According to r2SCAN ΔSCF on r2SCAN+rVV10 geometries, a Ge atom (in GeI2; bonded to 2 I, and to 2 O of the surface) of the adsorbed product of the step O-H* + O-GeI3* → (O)2GeI2* + HI (earlier: GeI4 binds at O-H and loses I as HI) on am-SiO2 with a surface OH concentration of 4.1 per nm² (0.69 nm⁻² coverage) (remark: not checked against measurements; one small patch, and a learned potential made the glass; the surface is metastable, as it has a lower form; a 3p hole stands in for the 3d one; the product may have lower forms) has a Ge 3d5/2 core-level shift with respect to Ge bound to 4 I atoms in gaseous GeI4 of 0.24 eV, a Ge 3d5/2 BE shift, initial-state part (reference: Ge bonded to 4 I in gas-phase GeI4) of 0.37 eV and a final-state contribution to the Ge 3d5/2 core-level shift relative to Ge bonded to 4 I in gas-phase GeI4 of -0.13 eV.